Calculated properties

We ran ωB97X-D3(BJ) (ωB97X-V for some structures) on the product complex of the gas-phase ligand exchange Ni(tmeda)Cl2 + Al(CH3)3 → Ni(tmeda)(CH3)Cl + Al(CH3)2Cl (triplet; tmeda: tetramethylethylenediamine) and found that its entropy at 298 K and 1 bar relative to the separated reactants is -177.9 J/(mol K).
We ran ωB97X-D3(BJ) on the product complex of the gas-phase protolysis Sn(N(CH3)2)4 + N2H4 → Sn(N(CH3)2)3(NH2NH) + HN(CH3)2 (singlet) and found that its entropy at 298 K and 1 bar relative to the separated reactants is -171.5 J/(mol K) and its total Hirshfeld charge on the first reactant's atoms is 0.04 e.
We ran ωB97X-D3(BJ) on the post-reaction complex of the ligand exchange ReF6 + Zn(C2H5)2 → Re(C2H5)F5 + Zn(C2H5)F in the gas phase (doublet state) and found that its entropy at 298 K and 1 bar relative to the separated reactants is -184.8 J/(mol K), its F-Zn distance (shorter additional bond between the two reactants) is 2.06 Å, its F-Zn Mayer bond order (shorter additional bond between the two reactants) is 0.29, its F-Zn distance (longer additional bond between the two reactants) is 2.21 Å, its F-Zn Mayer bond order (longer additional bond between the two reactants) is 0.19 and its total Hirshfeld charge on the first reactant's atoms is -0.39 e.